Q: What does GGA-PBEsol give for SrCaZn (P4/nmm, no. 129) (remark: without LO-TO splitting)?
A: The highest-frequency Γ mode without LO–TO splitting is 212 cm^-1.

Task: estimate the r²SCAN result for Pb3Sn2S3Se2 (R3m) (at 2 GPa) (remark: without LO-TO splitting).
Answer: highest-frequency Γ mode without LO–TO splitting 238 cm^-1

Q: What does GGA-PBEsol give for Ca2HgCuP2 (P-6m2, no. 187) (remark: without LO-TO splitting)?
A: The highest-frequency Γ mode without LO–TO splitting is 333 cm^-1.

Q: What does GGA-PBEsol give for Ge8S3SeTe4 (R-3m) (remark: without LO-TO splitting)?
A: The highest-frequency Γ mode without LO–TO splitting is 184 cm^-1.

Q: What does r²SCAN give for Y2C3N6 (C2/m, no. 12) (-2.4% equibiaxial strain in (001)) (remark: without LO-TO splitting)?
A: The highest-frequency Γ mode without LO–TO splitting is 2123 cm^-1.

Q: What does HSE give for B4PAs2Sb (R3m) (+1% biaxial strain in the (11-20) plane) (remark: without LO-TO splitting)?
A: The highest-frequency Γ mode without LO–TO splitting is 782 cm^-1.

Task: estimate the HSE result for Rb3NaAuICl2 (Pm, no. 6) (+0.75% [100]/[010] shear strain) (remark: without LO-TO splitting).
Answer: highest-frequency Γ mode without LO–TO splitting 141 cm^-1

Task: estimate the r²SCAN result for IrRhPt10 (I4/mmm, no. 139) (+3% equibiaxial strain in (001)) (remark: without LO-TO splitting).
Answer: highest-frequency Γ mode without LO–TO splitting 197 cm^-1

Task: estimate the EAM (force field) result for TaPd (P4/nmm) (-1.5% biaxial strain in the (001) plane) (remark: doubtful: it relaxed to a cell whose proportions differ from the given one's by over 8%; without LO-TO splitting).
Answer: highest-frequency Γ mode without LO–TO splitting 170 cm^-1

Task: estimate the MACE-MPA-0 (machine-learned potential) result for Sc2PdAu3 (P4mm, no. 99) (remark: without LO-TO splitting).
Answer: highest-frequency Γ mode without LO–TO splitting 217 cm^-1

Task: estimate the GGA-PBEsol result for Ag2GeS2Te (Cmc21) (remark: without LO-TO splitting).
Answer: highest-frequency Γ mode without LO–TO splitting 384 cm^-1

Task: estimate the Stillinger-Weber (force field) result for Cd2Zn3SeTe4 (R3m, no. 160) (remark: without LO-TO splitting).
Answer: highest-frequency Γ mode without LO–TO splitting 275 cm^-1

Q: What does PET-OMAD-S (machine-learned potential) give for WPt2Cu (P4/mmm, no. 123) (+0.75% equibiaxial strain in (100)) (remark: without LO-TO splitting)?
A: The highest-frequency Γ mode without LO–TO splitting is 203 cm^-1.

Q: What does GGA-PBEsol give for Be2SnSiAs4 (I-4) (+0.8% biaxial strain in the (110) plane) (remark: without LO-TO splitting)?
A: The highest-frequency Γ mode without LO–TO splitting is 551 cm^-1.

Task: estimate the PET-OMAD-S (machine-learned potential) result for LaGaSe2 (P2_1, no. 4) (remark: without LO-TO splitting).
Answer: highest-frequency Γ mode without LO–TO splitting 202 cm^-1

Task: estimate the PBEsol+SOC result for Ga2Se2Te (I4_1md, no. 109) (-4.5% equibiaxial strain in (110)) (remark: without LO-TO splitting).
Answer: highest-frequency Γ mode without LO–TO splitting 288 cm^-1